{"formula": "bond scission of adsorbed CHNH that gives CNH* and H* on ruthenium (10-15)", "xc": "harmonic transition-state theory on optB88-vdW//rev-vdW-DF2", "remark": "the same calculation in rev-vdW-DF2 missed its lab check on barriers", "log₁₀ of the forward rate constant k_f (s⁻¹) at 200 °C": 12.4, "log₁₀ of the forward rate constant k_f (s⁻¹) at 300 °C": 12.6, "log₁₀ of the forward rate constant k_f (s⁻¹) at 400 °C": 12.7, "log10 k_b (s⁻¹ per site, unit coverages) at 300 °C": 6.3}
{"formula": "bare Si(001)-(2×1) surface with rebonded SB steps", "case": "reaction AsH3(g) → AsH2* + H* (dissociative adsorption) at two neighbouring rebonded atoms at a step's foot (bare Si and bare Si), periodic surface cell, 4.73 nm²", "xc": "rev-vdW-DF2//r2SCAN+rVV10", "remark": "not checked against measurements; a structure isn't fully relaxed; its electronic state is in doubt; the steps were kept buckled, though a level form with spins is lower in some methods", "energy change on going from the separated reactants to the product [eV]": -2.37}
{"formula": "gas-phase reaction ZnEtCl → ZnEt + Cl", "xc": "PBE0-D3(BJ)", "BDE at 298 K [kJ/mol]": 445.4, "ΔrS(298 K, 1 bar) [J/(mol K)]": 134}
{"formula": "hexagonal intermetallic Al5W", "sg": "P6_322", "xc": "DFT-HSE06", "remark": "not checked against measurements", "Fermi surface area (both spin channels included) [Å⁻²]": 12.1, "v_F (Fermi-surface average) [×10⁵ m/s]": 9.24, "N(E_F) [states/(eV atom)]": 0.131}
{"formula": "cubic C", "sg": "Fd-3m", "case": "substitutional nitrogen impurity, net charge -1 e", "xc": "DFT-r2SCAN", "remark": "such values missed their lab check", "C 1s core-electron binding energy shift ΔCEBE referenced to defect-free bulk (initial-state model, mean of 3 atoms at a distance of 1.4 Å from the defect centre) [eV]": 0.02, "ΔE_B(C 1s) w.r.t. perfect bulk (initial-state approx., 1 atom, 2.2 Å from defect center) [eV]": -4.47, "C 1s core-electron binding energy shift ΔCEBE referenced to defect-free bulk (initial-state model, mean of 3 atoms at a distance of 2.3 Å from the defect centre) [eV]": -0.74, "C 1s core-electron binding energy shift ΔCEBE referenced to defect-free bulk (initial-state model, mean of 6 atoms at a distance of 2.5 Å from the defect centre) [eV]": -0.56, "C 1s core-electron binding energy shift ΔCEBE referenced to defect-free bulk (initial-state model, mean of 2 atoms at a distance of 2.7 Å from the defect centre) [eV]": -0.56, "C 1s core-electron binding energy shift ΔCEBE referenced to defect-free bulk (initial-state model, mean of 3 atoms at a distance of 2.8 Å from the defect centre) [eV]": -1.44}
{"formula": "amorphous SiO2 with 4.1 OH per 100 Å² of surface", "case": "reaction O-H* + Ru(dmbd)(CO)3 → O-Ru(CO)3(dmbd·H)* (Ru(dmbd)(CO)3 = tricarbonyl(2,3-dimethylbutadiene)ruthenium) at a full inhibitor layer of (dimethylamino)trimethylsilane (bound by SiMe3(NMe2) + H* → SiC3H9* + C2H7N; 2.8 per nm²), surface cell area 1.45 nm², p = 10 Pa", "xc": "transition-state theory on HSE06-D3(BJ)//r2SCAN+rVV10", "remark": "not checked against measurements; a higher saddle may lie on the way; one patch of a glass that a learned potential made; the slab has a lower form; with estimated vibrations", "activation energy of the reaction from the adsorbed state, from the local Arrhenius slope at 250 °C [eV]": 3.78, "log10[k(250 °C)/s⁻¹] for the adsorbed precursor state reacting": -25.3, "log10 of the reverse rate constant in s⁻¹ at 250 °C": -2.3, "log10 of the reactive sticking coefficient at 250 °C": -38.9}
{"formula": "ligand-exchange pathway from MoO2Br2 + AlH3 to MoH(O)2Br + AlH2Br in the gas phase", "xc": "transition-state theory with Eckart tunneling on PW6B95-D3(BJ)//ωB97X-D3(BJ)", "remark": "not checked against measurements; in ωB97M-V at 300 °C it's limited by collisions, so only an upper bound; overstated, as the saddle lies below the reactants", "log10 rate constant (cm3 molecule-1 s-1, 100 °C, high-P limit)": -9.4, "log10 rate constant (cm3 molecule-1 s-1, 200 °C, high-P limit)": -9.3, "log10 rate constant (cm3 molecule-1 s-1, 300 °C, high-P limit)": -9.3, "log10 rate constant (cm3 molecule-1 s-1, 400 °C, high-P limit)": -9.3}
{"formula": "glassy In2O3", "case": "O atom (neighbours In at 2.07 Å (which has 5 O), In at 2.10 Å (5 O), In at 2.15 Å (7 O), In at 2.31 Å (5 O); 2.66 Å from the defect) at interstitial H (charge -1; as H on metal; nearest metals In at 1.9 Å, In at 2.0 Å, In at 2.8 Å, In at 2.8 Å and In at 3.1 Å)", "xc": "DFT-r2SCAN", "remark": "not checked against measurements; a learned potential made the glass; usually not the lowest form at this charge; includes a lasting rearrangement of the glass; without the cell's charged background, about 0.2 eV higher per unit of positive charge; with the core hole its sign may differ", "initial-state contribution to the O 1s binding energy shift from the average over O atoms in the defect-free film [eV]": -0.18, "initial-state O 1s core-level binding energy shift relative to the same atom in the defect-free structure [eV]": -0.57}
{"formula": "Ce-doped tetragonal Hf0.5Zr0.5O2 (P42/nmc) with 6.25% of the cation sites substituted", "case": "polar-phase (111) in-plane lattice, ε_∥ = +1%, this phase in its lowest-energy epitaxial orientation, single quasirandom Hf15Zr15Ce2O64 supercell", "xc": "DFT-r2SCAN", "remark": "not checked against measurements; the tetragonal cell is distorted, and is tetragonal only on average; the atoms moved further after the cell was relaxed, which leaves some stress", "shortest cell edge in the pseudocubic setting [Å]": 5.110, "intermediate-length cell edge in the pseudocubic setting [Å]": 5.116, "longest pseudocubic lattice parameter [Å]": 5.254}
{"formula": "gas-phase dissociative electron attachment e⁻ + SiPhF3 → SiF3⁻ + Ph", "xc": "ωB97M-V//ωB97X-D3(BJ)", "remark": "not checked against measurements", "minimum energy thermochemically required for the reaction at 0 K [eV]": 2.23}
{"formula": "TaC–monoclinic HfO2–TaC junction with all three layers (001)-oriented", "case": "Ta atom (bonded to 5 C at 2.05 to 2.31 Å; in the electrode's outer plane) in a stack", "xc": "r2SCAN ΔSCF", "remark": "atoms' shifts narrowly missed their lab check; one small model of the interface", "Fermi-referenced Ta 4f binding energy of the solid minus the vacuum-referenced value for TaF5 gas [eV]": -12.21, "relative Ta 4f binding energy (mean line inside the electrode set to zero) [eV]": -0.23}
{"formula": "gas-phase dissociative ionization e⁻ + PMe2(SMe) → PMe(SMe) + CH3⁺ + 2 e⁻", "xc": "ωB97M-V//ωB97X-D3(BJ)", "remark": "not checked against measurements", "minimum energy thermochemically required for the reaction at 0 K [eV]": 12.66}
{"formula": "anion dissociation (NbI3⁻ → NbI2 + I⁻, gas phase)", "xc": "ωB97M-V//ωB97X-D3(BJ)", "remark": "not checked against measurements", "0 K dissociation energy [eV]": 2.60}
{"formula": "CpH adsorbed on Al/Sc-terminated Al3Sc(111)", "xc": "optB88-vdW//rev-vdW-DF2", "remark": "the same calculation in rev-vdW-DF2 missed its lab check on binding energies", "free energy of adsorption with harmonic vibrational contributions at 200 °C and 10 Pa [eV]": 0.14, "free energy of adsorption with harmonic vibrational contributions at 300 °C and 10 Pa [eV]": 0.41, "free energy of adsorption with harmonic vibrational contributions at 400 °C and 10 Pa [eV]": 0.68}
{"formula": "clean Mo(110)", "case": "MoCl5 adsorbed on a full inhibitor layer of butanoic acid (bound by nPrCOOH → C4H7O* + O* + ½ H2; 3.9 per nm²), simulation cell cross-section 1.54 nm²", "xc": "r2SCAN+rVV10", "remark": "not checked against measurements; the adsorbed precursor is ionized, so this holds only at about one per cell", "energy of molecular adsorption, with negative values meaning bound [eV]": -1.31}
{"formula": "hydroxylated monoclinic HfO2(-111), with 2.3 terminal OH and 2.3 bridging OH per nm²", "case": "Hf atom (in C6H17HfN2O; bonded to 2 N and O, and to 2 O of the surface) of the adsorbed product of the step O-Hf(NEtMe)3* + H2O → O-Hf(NEtMe)2(OH)* + HNEtMe (earlier: Hf(NEtMe)4 binds at O-H and loses NEtMe as HNEtMe), coverage 0.76 per nm²", "xc": "PBEsol ΔSCF on r2SCAN+rVV10 geometries", "remark": "its lab check passed, but had no case like this; its calibration, in a metal, may not carry over; the product may have lower forms; less sure for a transition metal in a compound", "Hf 4f7/2 binding energy (referenced to the vacuum level of the adsorbate-free surface, calibrated to one measured line) [eV]": 20.49}